Q: What does RPBE//r2SCAN+rVV10 give for the reaction Sc(CF3COO)2* + CF3COOH(g) → Sc(CF3COO)3* + H* (on O) at a top Sc atom (originally bonded to 5 O) on clean Sc₂O₃(111), bixbyite (D5_3) structure (1.67 nm² surface cell) (remark: not checked against measurements; a state may be metastable)?
A: The ΔE of ligand uptake is -1.05 eV.